PBEsol predicts that Si3Sn2C (P321) has a calculated band gap of 0.53 eV.